First-principles data

Formula & System & Method & Electron affinity [eV] & lab value \\
\hline
(0001) corundum-type gallia surface & 9.1-Å-thick slab & PBE+D3(BJ) & 4.23 & Ga2O3 (C2/m): electron affinity = 4 eV \\